WC predicts that Ag2FeGeTe4 [I-42m] (remark: not the ground state) has a density of states within about 0.2 eV of the Fermi level of 0.780 states/eV per atom, a spin polarisation near the Fermi level of -32.28 % and a largest spin moment on one atom of 2.784 μB.
PW91 predicts that AgCu2Sn [Amm2] has a calculated band gap of 0.00 eV.
PBEsol predicts that Co2Ga9K [P6/mmm] has a volume of 17.2 Å³ per atom.
PBE0 gives MoSTe [R3m] a calculated smallest direct gap of 2.542 eV.
PBEsol predicts that C3Ge2Si [Cm] has a formation energy of 0.47 eV per atom.
PET-OMat-S (machine-learned potential) predicts that CuGaSi [P4/nmm] has an energy relative to the F-43m order of -27.10 meV/atom.
RPBE predicts that a two-dimensional (2D) nanosheet of BiSb3Te6 has a calculated smallest direct gap of 1.015 eV.
LDA predicts that MnNi3 [Pm-3m] (-1.6% equibiaxial strain in (110)) (remark: doubtful) has a magnetic moment of 0.94 μB per atom. Measurements on unstrained MnNi3 (Pm-3m) find a saturation moment per atom of 1.015 μB (ordered, annealed 3 weeks at 470 C, extrapolated to infinite field and 0 K, specific magnetization).
PBEsol predicts that a sheet of HfSe2 has an electron affinity of 5.03 eV.
PBE+D3(BJ) gives GeN4Si2 [Cc] (-1.5% equibiaxial strain in (001)) a calculated band gap of 3.57 eV.
GW (G0W0 from PBE) predicts that AlN3Sc2 [P-3m1] has a calculated band gap of 1.39 eV.
WC gives FeMnNiPt [P4/mmm] a density of states within about 0.2 eV of the Fermi level of 1.183 states/eV per atom, a spin polarisation near the Fermi level of -31.29 % and a largest spin moment on one atom of 3.127 μB.